Crystal; Symmetry; Case; Functional; Remark; Result
HfO2 (hafnium(IV) oxide); Pca2_1, orthorhombic; C-for-O substitution (CO), on the O site with 4 Hf neighbours at a mean 2.18 Å, net spin 0 μB at charge +4 and 1 μB at charge +3, in a metastable form at charge +4; HISS; "it has rearranged away from the named sites; such barriers missed their lab check, and real ones can be far lower"; "Marcus capture barrier (electron capture at charge +4) 0.83 eV; classical capture barrier from the configuration-coordinate curves (hole capture at charge +3) 0.31 eV; Marcus capture barrier (hole capture at charge +3) 0.24 eV"
m-zirconium(IV) oxide; -; C-for-O substitution (CO), on the O site with 3 Zr neighbours at a mean 2.09 Å, net spin 0 μB at charge +6 and 1 μB at charge +5; HSE; "it has rearranged away from the named sites; one charge is never the lowest (negative U); an unsure charge correction; such barriers missed their lab check, and real ones can be far lower"; Marcus capture barrier (electron capture at charge +6) 0.03 eV
Si (elemental silicon); -; substitutional In next to substitutional Pt (InSi–PtSi), net spin 0 μB at charge +1 and 1 μB at charge 0; r²SCAN; such barriers missed their lab check, and real ones can be far lower; "Marcus capture barrier (electron capture at charge +1) 0.44 eV; classical capture barrier from the configuration-coordinate curves (hole capture at charge 0) 0.11 eV; Marcus capture barrier (hole capture at charge 0) 0.08 eV"
β-trisilicon tetranitride; -; N vacancy next to the H interstitial (V_N–H_i), on the N site with 3 Si neighbours at a mean 1.73 Å, net spin 1 μB at charge +1 and 0 μB at charge 0, in a metastable form at charge 0; HSE; "one charge is never the lowest (negative U); such barriers missed their lab check, and real ones can be far lower"; "Marcus capture barrier (electron capture at charge +1) 1.12 eV; classical capture barrier from the configuration-coordinate curves (hole capture at charge 0) 0.05 eV; Marcus capture barrier (hole capture at charge 0) 0.02 eV"
rutile titanium(IV) oxide; -; Cu-for-Ti substitution (CuTi), net spin 1 μB at charge -2 and 0 μB at charge -3; DD-r2SCAN; "a lower electronic state was found; depends on the cell's size; the host also self-traps holes; such barriers missed their lab check, and real ones can be far lower"; Marcus capture barrier (hole capture at charge -3) 1.79 eV
HfZrO4 (hafnium zirconate); Pc, monoclinic; Sc-for-Hf substitution next to the H interstitial (Sc_Hf–H_i), net spin 1 μB at charge +1 and 0 μB at charge 0, in a metastable form at charge +1; HSE; "the host also self-traps holes; from an extrapolated curve; such barriers missed their lab check, and real ones can be far lower"; Marcus capture barrier (hole capture at charge 0) 0.09 eV
4H-carborundum; -; P-for-Si substitution next to a C vacancy (PSi–VC), on the hexagonal site of Si and the quasi-cubic site of C, net spin 0 μB at charge +3 and 1 μB at charge +2, in a metastable form at charge +2; HSE; "the pair isn't bound at some charges; such barriers missed their lab check, and real ones can be far lower"; "Marcus capture barrier (electron capture at charge +3) 1.85 eV; classical capture barrier from the configuration-coordinate curves (hole capture at charge +2) 0.01 eV; Marcus capture barrier (hole capture at charge +2) 0.01 eV"
AlN (aluminium nitride); -; Be-for-Al substitution (BeAl), net spin 1 μB at charge 0 and 0 μB at charge -1; HISS; "the carrier changes its orbital on the way; such barriers missed their lab check, and real ones can be far lower"; "Marcus capture barrier (electron capture at charge 0) 2.47 eV; Marcus capture barrier (hole capture at charge -1) 0.00 eV"
cubic diindium trioxide; -; Cd-for-In substitution (CdIn), on the In site with 6 O neighbours at a mean 2.19 Å, net spin 2 μB at charge +1 and 1 μB at charge 0; HSE; "the same atoms are lower as another defect; such barriers missed their lab check, and real ones can be far lower"; Marcus capture barrier (electron capture at charge +1) 0.93 eV
C (carbon); Fd-3m, cubic; substitutional Co (CoC), net spin 0 μB at charge +1 and 1 μB at charge 0; HSE; such barriers missed their lab check, and real ones can be far lower; Marcus capture barrier (hole capture at charge 0) 2.48 eV
β-gallium sesquioxide; C2/m, monoclinic; Au-for-Ga substitution (AuGa), on the Ga site with 6 O neighbours at a mean 2.00 Å, net spin 1 μB at charge -1 and 0 μB at charge -2; r²SCAN; "it has rearranged away from the named sites; one vibration describes it poorly; the host also self-traps holes; from an extrapolated curve; such barriers missed their lab check, and real ones can be far lower"; Marcus capture barrier (hole capture at charge -2) 0.21 eV
α-quartz silicon(IV) oxide; P3_221, trigonal; Al-for-Si substitution next to the H interstitial (Al_Si–H_i), net spin 0 μB at charge 0 and 1 μB at charge -1; HSE; "one charge is never the lowest (negative U); other motions may carry the capture; one vibration describes it poorly; from an extrapolated curve; such barriers missed their lab check, and real ones can be far lower"; Marcus capture barrier (hole capture at charge -1) 0.42 eV
InGaZnO4; P2/m; Hf on In's site next to a vacancy of Ga, with its cations ordered, on the In site with 6 O neighbours at a mean 2.19 Å, net spin 0 μB at charge +2 and 1 μB at charge +1, in a metastable form at charge +2 and +1; DD-r2SCAN; "the same atoms are lower as another defect; the spin is unsure; may be a broken-symmetry spin state; the carrier's state changes on the way, so the curve is extrapolated; the carrier changes its orbital on the way; such barriers missed their lab check, and real ones can be far lower"; Marcus capture barrier (electron capture at charge +2) 0.47 eV
GaP (gallium monophosphide); -; Co-for-Ga substitution (CoGa), net spin 2 μB at charge 0 and 3 μB at charge -1; r²SCAN; "depends on the cell's size; such barriers missed their lab check, and real ones can be far lower"; Marcus capture barrier (hole capture at charge -1) 0.06 eV
InP (indium monophosphide); -; Cu-for-In substitution (CuIn), net spin 2 μB at charge 0 and 1 μB at charge -1; HISS; such barriers missed their lab check, and real ones can be far lower; Marcus capture barrier (hole capture at charge -1) 0.04 eV
GaN (gallium mononitride); -; Zn-for-Ga substitution next to a Ga vacancy (ZnGa–VGa), net spin 3 μB at charge -1 and 2 μB at charge -2; r²SCAN; "the spin is unsure; the pair isn't bound at some charges; such barriers missed their lab check, and real ones can be far lower"; "Marcus capture barrier (electron capture at charge -1) 0.40 eV; Marcus capture barrier (hole capture at charge -2) 0.51 eV"
Si2N2O; Cmc21; Ti on Si's site, net spin 1 μB at charge -1 and 2 μB at charge -2; r²SCAN; "one charge is never the lowest (negative U); the spin is unsure; one charge would lose its carrier to a band; from an extrapolated curve; such barriers missed their lab check, and real ones can be far lower"; Marcus capture barrier (electron capture at charge -1) 0.32 eV